Simulation summary

[rev-vdW-DF2//r2SCAN+rVV10] β-ZrF4(100) slab with one ZrF4 unit added, reaction Zr(OH)* + F* + H2O(g) → Zr(OH)2* + HF(g) at the added Zr atom (originally bonded to 6 F), simulation cell with a 1.54 nm² cross-section parallel to the surface (remark: not checked against measurements): reaction energy of the ligand's uptake = 0.18 eV
[ωB97M-V//r2SCAN+rVV10] fluorinated monoclinic ZrO2(-111), with 18.0 F per nm², reaction Zr* + F* + HNMe2(g) → Zr(NMe2)* + HF(g) at a top Zr atom (originally bonded to 6 F; already out on the surface, 6.4 Å from its lattice site), in a rebuilt form of the surface, 1.33 nm² cell (remark: not checked against measurements; includes a rearrangement of the surface; the surface has many rebuilt forms, and lower ones may exist; the surface is metastable, as it has a lower form): reaction energy of the ligand's uptake = 0.69 eV
[RPBE//r2SCAN+rVV10] GaN (0001) slab carrying 0.75 F per top Ga, reaction GaBr* + F* + HBr(g) → GaBr2* + HF(g) at a top Ga atom (originally bonded to 3 N and 3 F), simulation cell with a 1.40 nm² cross-section parallel to the surface (remark: not checked against measurements; a state may be metastable; the polar slab has an unscreened field): reaction energy of the ligand's uptake = -0.35 eV